Simulation summary

| Crystal | Symmetry | Case | Method | Result |
|---|---|---|---|---|
| Tb3CuSiSe7 | P6_3 | substitutional Zr impurity at the Tb site (Zr_{Tb}) | r2SCAN with HSE06 band edges | spectral width of the emission at T = 300 K (h⁺ capture, initial q = 0) 0.27 eV |
| CuMg2InS4 | I-42m | H in an interstitial position (H_{i}) | r2SCAN with HSE06 band edges | (+/-) CTL above the VBM 1.63 eV; (+/-) CTL below the CBM 0.77 eV |
| Ti6Ga2O | Fm-3m | (100) surface, ending in Ti2Ga2 over Ti4O, from the bulk band edges | r²SCAN | E_vac − E_VBM 3.8 eV |
| olivine-type Mg2GeS4 | - | Ge-on-S antisite (Ge_{S}), 8d: 0.17, 0.52, 0.25 | r2SCAN with HSE06 band edges | (3+/2+) CTL above the VBM 0.85 eV; (3+/2+) CTL below the CBM 2.65 eV; (2+/+) CTL above the VBM 1.39 eV; (2+/+) CTL below the CBM 2.11 eV; (+/0) CTL above the VBM 1.90 eV; (+/0) CTL below the CBM 1.59 eV |